{"compound": "HgMg₅Se₃Te₃", "space_group": "P3m1", "method": "HSE06", "remark": "doubtful: it includes the strain energy of another functional's geometry", "E_f [eV per atom]": -1.03}
{"compound": "Cd₃AuCa", "space_group": "I4mm", "method": "LDA", "remark": "doubtful: it includes the strain energy of another functional's geometry", "E_f [eV per atom]": -0.36}
{"compound": "Ca3Ag2Ga", "space_group": "P4/mmm", "method": "rMS-RPBEl", "E_f [eV per atom]": -0.32}
{"compound": "Hg2Zn2S3Te", "space_group": "Cm", "method": "SevenNet-l3i5 (machine-learned potential)", "E_f [eV per atom]": -0.39}
{"compound": "Ga2SeS", "space_group": "P-3m1", "method": "LDA", "E_f [eV per atom]": -0.63}
{"compound": "ordered Sn₀.₅Ge₀.₅Se₂", "space_group": "P4̄2c", "method": "PBEsol", "E_f [eV per atom]": -0.24}
{"compound": "Ni₄PtMn₂Fe", "space_group": "Pmmm", "method": "r²SCAN+rVV10", "remark": "not the ground state; doubtful: it includes the strain energy of another functional's geometry", "E_f [eV per atom]": -0.26}
{"compound": "AcLi₂NaP₂", "space_group": "P3̄m1", "method": "MACE-MPA-0 (machine-learned potential)", "E_f [eV per atom]": -0.91}